Q: What does hybrid DFT (HSE06) give for a complex of carbon incorporated on the oxygen sublattice and fluorine incorporated on the oxygen sublattice in hafnium(IV) oxide (HfO₂) (Pca2₁) (charge 0, spin 1/2, on the O site with 3 Hf at a mean 2.10 Å and the O site with 4 Hf at a mean 2.18 Å, about C1 symmetry, nucleus: Hf with 6 O at 2.04 to 2.29 Å and 1 C at 2.23 Å, 2.23 Å from the atom with the most spin) (remark: this charge is never the stable one; the electron may be partly the host's own; the isotropic part lacks core polarization)?
A: The principal ¹⁷⁷Hf hyperfine value (smallest in size) is 42.7 MHz, the principal ¹⁷⁷Hf hyperfine value (middle in size) is 45.5 MHz and the principal ¹⁷⁷Hf hyperfine value (largest in size) is 64.0 MHz.